In4GaAlN6 (P3m1), -1% [11-20] uniaxial strain
functional: LDA
lattice constant a: 3.374 Å
unit cell dimension c: 16.61 Å
theoretical density: 6.536 g/cc
nearest-neighbor distance averaged over all atoms: 2.012 Å
shortest center-to-vertex distance in the Al coordination polyhedron: 1.857 Å
maximum first-shell Al–neighbour separation r_max: 2.018 Å

ordered In0.25Ga0.25Al0.5Sb (Pm), -1% [001] uniaxial strain
functional: GGA-PBEsol
remark: doubtful: the gap is so narrow that the bands may be inverted
average electron effective mass: 0.04 mₑ

MgCd2O3 (P-3m1), -2% biaxial strain parallel to (0001)
functional: HSE06@PBE
calculated direct band gap: 1.905 eV

lithium hexafluorophosphate (R-3)
functional: HSE06@PBE
calculated bandgap: 10.44 eV

Ta2ReMoP4 (P3m1)
functional: r²SCAN
density of states within about 0.2 eV of the Fermi energy: 0.397 states/eV per atom

PtPd (I41/amd), shear strain of +1.2% between the [001] and [110] directions
functional: revPBE
density of states within about 0.2 eV of the Fermi energy: 2.037 states/eV per atom
average band velocity magnitude at E_F: 2.537 10⁵ m/s
energy difference ΔE with respect to the unstrained lattice: 0.562 meV atom⁻¹
tangential stress: 1.007 GPa

copper indium oxide (I4mm), at a pressure of 8 GPa
functional: PBE+D3(BJ)
calculated bandgap: 0.00 eV

TiMo3S8 (P-6m2)
functional: GFN1-xTB (tight binding)
remark: doubtful: it relaxed to a cell whose proportions differ from the given one's by over 8%
bulk modulus B: 54 GPa